Simulation summary

According to DD-PBE0 on HSE06 geometries, La on Hf's site next to interstitial H in monoclinic HfO2 (P21/c) (charge +1, spin 1/2, about C1 symmetry, nucleus: Hf with 7 O at 2.03 to 2.23 Å, 3.1 Å from the atom with the most spin) (remark: the isotropic part lacks core polarization) has an isotropic ¹⁷⁷Hf hyperfine coupling a of -7.41 MHz and an axial ¹⁷⁷Hf hyperfine coupling b (A∥ = a + 2b) of -0.33 MHz. According to r²SCAN, an O atom (bonded to 2 In, 1 Ga and 1 Zn; 3.26 Å from the defect) at interstitial H (charge -1; as H on metal; nearest metals In at 1.8 Å, In at 2.0 Å, In at 2.8 Å, In at 3.0 Å and In at 3.4 Å) in non-crystalline In–Ga–Zn oxide with [In]:[Ga]:[Zn] = 3:1:2 (remark: such values missed their lab check; a learned potential made the glass; usually not the lowest form at this charge; includes a lasting rearrangement of the glass) has a quadrupole coupling C_Q of ¹⁷O of 2.31 MHz and a field-gradient asymmetry η of 0.40. According to PBEsol, the band of the symmetric Si-Cl stretch of Cl bonded to Si (mixed with the Si-Si stretch of Si bonded to three Cl and Si; one mode per cell) at the reacting site after the step SiHCl3(g) → SiCl3* + H* (at two bonded surface atoms (bare Si and bare Si)) on Si(110) covered with hydrogen except at the reacting site (simulation cell of 1.3 nm²) (remark: the product may have lower forms) has a mean length of the stretching bonds of 2.058 Å. At the HSE06-D3(BJ)//r2SCAN+rVV10 with a ωB97M-V cluster correction level, the etch step (*N)2(*NH)SiBr + HF(g) + H2O(g) → (*N)2SiBrF···*NH2 + H2O(g) (HF adding across the Si-N back bond (to *NH), with H2O as the proton's relay) on β-Si3N4(0001) with a mixed termination of 6.0 NH2 nm⁻² and 6.0 NH nm⁻² (in-plane cell area of 1.50 nm²) (remark: r2SCAN+rVV10 missed its lab check on barriers) shows an activation barrier (from the adsorbed state) of 1.70 eV and a transition-state energy (relative to the separated reactants) of 0.63 eV. At the rev-vdW-DF2 level, HF on clean Re(0001) (associative (non-dissociative) adsorption at 0.95 nm⁻²) (remark: the same calculation in r2SCAN+rVV10 missed its lab check) shows an adsorption energy (negative if bound) of -0.24 eV. At the r²SCAN level, the Hf adatom on the C49 HfSi2(001) slab ending in a mixed Hf–Si layer (ideal bulk-truncated surface) (remark: this method missed its lab check on pure metals' adatoms; its lowest form is Hf on Si's site plus Si adatom; a lower path may exist; uses lower magnetic states in which it wasn't relaxed; this ideal face wouldn't be stable in equilibrium) shows a migration barrier counted from the lowest metastable state on its path (across [100]) of 3.07 eV and a saddle-point energy relative to the unreconstructed defect (across [100]) of 3.22 eV. At the r2SCAN+rVV10 level, Hf0.5Zr0.5O2 with the monoclinic P21/c structure and 6.25% cationic substitution by Ti (coherent with the (001) plane of the polar phase at +2% biaxial strain, in its own most stable orientation, one SQS supercell (Hf15Zr15Ti2O64)) shows an effective coordination number of O of 3.4 and a mean bond length of O of 2.123 Å. According to PBEsol (partly with r2SCAN force constants) + T-matrix and Boltzmann transport, P on O's site in MgO (Fm-3m) (neutral, 1 unpaired electron) (remark: the same calculation in r2SCAN missed its lab check; leaves out scattering by the defect's spin or reorientation; the change in the bonds probably reaches beyond the atoms calculated; sensitive to a small gap between the defect's levels) has a threshold defect concentration (lowering the lattice thermal conductivity at 300 K by 10%) of 1.1e+19 cm⁻³ and a threshold defect concentration (lowering the lattice thermal conductivity at 300 K by 50%) of 1.6e+20 cm⁻³. At the r2SCAN+rVV10 level, the IrO2(110)-supported Ir_6 cluster (bare support) (most stable cluster geometry obtained, surface reaction not included) (remark: this method missed its lab check; the thin slab distorts) shows an energy per atom relative to the bulk metal of 1.52 eV, a binding energy per atom against free atoms (positive if bound) of 6.06 eV, an energy to split into adsorbed clusters of 4 and 2 atoms of 1.68 eV and an energy to split into adsorbed clusters of 3 and 3 atoms of 2.89 eV. At the HSE06 level, P substituting for Y in cubic Y2O3 (substitutional on Wyckoff site 24d with 6 oxygen atoms around it at a mean 2.28 Å, each species in equilibrium with its pure element) (remark: a hybrid suits this metal reservoir poorly; not checked against measurements) shows a formation energy with Fermi level in mid gap of 4.96 eV, a most stable charge with Fermi level in mid gap of 2 e, a formation energy with Fermi level at valence band top (charge +2) of -0.69 eV and a formation energy with Fermi level at valence band top (charge 0) of 6.89 eV. At the r2SCAN+rVV10 level, tetragonal (P4mm) PbZr0.5Ti0.5O3(001) sandwiched between SrO-terminated SrNbO3(001) electrodes under short-circuit conditions (17 cation planes thick, ending in (Zr,Ti)O2, ordered alloy, cubic perovskite SrNbO3 strained to fit the film, abrupt single-domain model, planes counted from the interface that the polarization points away from) (remark: not checked against measurements) shows a density of states at the Fermi level in cation plane 1 of 0.0041 per eV per cation, a density of states at the Fermi level in cation plane 2 of 9.8e-05 per eV per cation, a density of states at the Fermi level in cation plane 3 of 7.7e-05 per eV per cation, a density of states at the Fermi level in cation plane 4 of 3.8e-05 per eV per cation, a density of states at the Fermi level in cation plane 5 of 0.00014 per eV per cation and a density of states at the Fermi level in cation plane 6 of 0.00031 per eV per cation. According to transition-state theory on optB88-vdW//r2SCAN+rVV10, the reaction FC6H4NH2 → C6H5FN* + H* (by C-H scission) on pristine Cu(111) (0.88 nm² periodic slab, gas held at 10 Pa) (remark: r2SCAN+rVV10 missed its lab check on sticking probabilities; assumes that the H is carried off) has a log10 of the net rate per site in s⁻¹, ignoring competing reactions (150 °C) of -6.7, a log10 of the net rate per site in s⁻¹, ignoring competing reactions (250 °C) of -5.6, a log10 of the net rate per site in s⁻¹, ignoring competing reactions (350 °C) of -4.7 and a log10 of the net rate per site in s⁻¹, ignoring competing reactions (450 °C) of -4.1. According to DLPNO-CCSD(T)/CBS//B3LYP-D4 plus ωB97M-V/SMD solvation with no outer waters, the conversion of [NbF4(OH)(H2O)] to [NbF5(H2O)2] by uptake of one HF molecule in water (remark: not checked against measurements, and ωB97M-V/SMD's mean absolute error on binding constants is 8.1 log units) has a log10 of the equilibrium constant at 25 °C of 1.2. At the rev-vdW-DF2 level, *CO2 → *CO + *O on Rh(211) predosed with oxygen to 15.0 atoms nm⁻² (A = 1.07 nm²) (remark: not checked against measurements; the surface itself rearranges; an adsorbed state may be short-lived; the search may have missed a lower arrangement of the layer) shows a reaction energy (each species adsorbed separately) of 1.92 eV. At the r²SCAN level, interstitial Cl in OsAl (Pm-3m) (most stable site, Cl next to 2 Al and 4 Os) shows a Bader charge of Cl of -1.01 e and a Bader volume of Cl of 13.1 Å³. At the B2GP-PLYP-D3(BJ)//ωB97X-D3(BJ) level, the I-loss channel forming YI(OH)⁻ in DEA to gaseous YI2(OH) (remark: not checked against measurements) shows a thermochemical threshold energy at 0 K of 2.74 eV. According to a collision-limit estimate on ωB97M-V//PBE0-D3(BJ), the gas-phase reaction [Ca(OEt)2]2 → 2 Ca(OEt)2 (remark: not checked against measurements) has a log10 of an upper bound on the high-pressure rate constant in s⁻¹ (200 °C) of -5.6, a log10 of an upper bound on the high-pressure rate constant in s⁻¹ (300 °C) of -0.9 and a log10 of an upper bound on the high-pressure rate constant in s⁻¹ (400 °C) of 2.4. At the r²SCAN level, H_i in amorphous InGaZnO4 with a low mass density of 5.53 g/cm³ (168-atom supercell, sample 4) (remark: a learned potential made the glass; the activation energy is too high, to judge by measurements; corrected for the glass's own relaxation) shows a long-range migration barrier from the deepest site (charge +1) of 1.39 eV. At the RPBE//rev-vdW-DF2 level, the cleavage of adsorbed SiBr2I2 into adsorbed SiBrI2 and one Br adatom on the Si-terminated (021) face of TiSi2 in the C49 structure (lattice constants ordered a < c < b) (remark: the path may rise further; only an estimate, as no saddle converged; the reactant is unbound in this method, so this means little) shows an activation barrier from the adsorbed reactant of 0.22 eV. According to rev-vdW-DF2, the reaction N2H4* → 2 NH2* on Mo(110) precovered with 1.1 PhEt per nm² (1.75 nm² cell, PhEt: ethylbenzene) (remark: this method missed its lab check on clean surfaces' barriers) has an activation barrier from the adsorbed reactant of 0.30 eV and a reverse activation barrier from the separately adsorbed products of 3.04 eV. At the ωB97M-V//ωB97X-D3(BJ) level, gaseous Sn(tBu)(NMe2)3 (name: (tert-butyl)tris(dimethylamido)tin) shows a root-mean-square radius of the extra electron's orbital in the relaxed anion of 2.3 Å. According to PBEsol + Landauer transport, the hcp Ru(0001) / 7 atomic planes of N-terminated rock-salt TiN(111) / bcc Mo(110) junction (listed from the bottom up, matched at 15:12:14 surface cells, strained by up to 3.8%, each crystal's close-packed rows turned from the last one's by 19° then 0°) (remark: the same calculation in r2SCAN missed its lab check on sharp joins of pure metals; an idealized interface) has a specific resistance of 2.47 fΩ m², a mean electron reflection probability (incident from the lower Ru) of 81.1 %, a mean electron reflection probability (incident from the upper Mo) of 74.6 % and a Landauer conductance per area of 0.3149 ×10¹⁵ S/m². At the PBEsol level, w-Al0.75Sc0.25N:B with B at 8.33% of cation sites ((0001) monodomain film, in-plane biaxial strain +3%, a single quasi-random Al32Sc12B4N48 configuration) (remark: not checked against measurements) shows an elastic constant C11 of 257 GPa, an elastic constant C12 of 115 GPa, an elastic constant C13 of 114 GPa, an elastic constant C33 of 150 GPa and an elastic constant C44 of 111 GPa. At the ωB97X-D3(BJ) level, gas-phase ligand exchange between SiHCl3 and SiH3N(CH3)2 to form SiCl3N(CH3)2 and SiH4 shows a Si-H distance (reacting bond in the first reactant) of 1.47 Å, a Si-H Mayer bond order (reacting bond in the first reactant) of 0.94, a Hirshfeld charge on the Si in the first reactant of 0.35 e, a Si-N distance (reacting bond in the second reactant) of 1.72 Å, a Si-N Mayer bond order (reacting bond in the second reactant) of 1.11 and a Hirshfeld charge on the Si in the second reactant of 0.34 e. According to r2SCAN+rVV10, the reaction triazole → C2H2N3* + H* (by N-H scission, opening one of the surface's Si-O bonds; triazole = 1,2,4-triazole) on amorphous SiO2 with 4.1 OH/nm² (supercell area of 1.45 nm²) (remark: one patch of a glass that a learned potential made; the slab has a lower form) has a Bader charge of the reacting Si atom at the transition state of 3.31 e, a Bader charge of the reacting O atom at the transition state of -1.50 e and a Bader charge of the reacting H atom at the transition state of 0.65 e. At the LAK on r2SCAN geometries level, an O atom (bonded to 2 In and 2 Zn; 3.78 Å from the defect) at an O vacancy holding two H (charge 0; as two H on metals; the missing O was bonded to 2 In and 2 Zn; nearest metals Zn at 2.0 Å, In at 2.1 Å, In at 2.2 Å, Zn at 2.5 Å and Zn at 3.4 Å) in non-crystalline In–Ga–Zn oxide with [In]:[Ga]:[Zn] = 2:1:1 (remark: such values missed their lab check; a learned potential made the glass) shows a quadrupole coupling C_Q of ¹⁷O of -2.71 MHz. At the r2SCAN+rVV10 level, a single Ir atom on unsupported monolayer hexagonal BN with a six-atom ring hole passivated by 6 H, one per rim atom (relaxed adsorption geometry) (remark: this method missed its lab check) shows a distance from the sheet's mid-plane of 1.64 Å. According to RPBE on r2SCAN+rVV10 geometries, one Zr atom on free-standing graphene with a divacancy whose 4 rim atoms are replaced by N and O in turn (remark: the same calculation in r2SCAN+rVV10 missed its lab check) has a binding energy (at its deepest site, against the free atom, positive if bound) of 6.70 eV, an energy relative to the free atom (at the transition state for passing through) of -3.52 eV, an energy relative to an adatom on the pristine sheet (at its deepest site) of -5.31 eV and an energy relative to an adatom on the pristine sheet (at the transition state for passing through) of -2.13 eV. At the r2SCAN ΔSCF on r2SCAN+rVV10 geometries level, a surface O atom (bonded to Ru, and to P of the adsorbate; 0.9 Å above the adsorbate-free surface's top heavy atom) beside reacted PCl3 (split into ClP (on O and Ru) and 2 × Cl (on Ru)) on (0001) face of ruthenium with 25% of its hcp hollows filled by oxygen in a 2×2 superstructure (θ = 0.99 nm⁻²) (remark: its lab check passed, but had no case like this; other products may be lower) shows a core-level O 1s binding energy (from the Fermi level, calibrated to one measured line) of 529.69 eV. According to r2SCAN molecular dynamics, the recoil ejection of SiF3 from the surface of Si0.5Ge0.5(100)-(2×1), with one H on each dimer atom, then modified (H replaced by F: 4.9 per nm²) (single trajectory, recoil energy 4.057 eV, whole SiF3 group kicked along the outward surface normal, 1 Si–Ge bond to the surface, group's Si atom 0.89 Å below the topmost atom, 1.22 nm² cell, 0 K) has a greatest force pulling the SiF3 back of 2.04 eV/Å, a rise of the SiF3 at the greatest force of 0.80 Å, an angle of its flight from the normal (as the SiF3 comes clear) of 29 degrees, a kinetic energy of its lateral motion (as the SiF3 comes clear) of 0.10 eV, a kinetic energy of its rotation and vibration (as the SiF3 comes clear) of 0.06 eV and a kinetic energy of the slab (as the SiF3 comes clear) of 0.17 eV. According to harmonic transition-state theory on r2SCAN+rVV10//rev-vdW-DF2, the dissociation of adsorbed Ir(CH2CHCH2) into adsorbed Ir and CH2CHCH2 on the Si-terminated (011) surface of IrSi (lattice parameters b < a < c) (remark: the same calculation in rev-vdW-DF2 missed its lab check on barriers; the surface itself rearranges; the barrier may be far too high, as the path may not begin at the reactant's lowest pose) has a log10 of the forward rate constant in s⁻¹ (200 °C) of -5.9, a log10 of the forward rate constant in s⁻¹ (300 °C) of -2.6, a log10 of the forward rate constant in s⁻¹ (400 °C) of -0.3 and a log10 of the backward rate constant in s⁻¹ (300 °C, per site at unit coverages) of 4.7. According to r²SCAN, Ge substituting for N in wurtzite AlN (total magnetic moment 3 μB for q = +2 and 2 μB for q = +1) (remark: such values missed their lab check) has an emission width at 0 K (electron capture at charge +2) of 0.49 eV.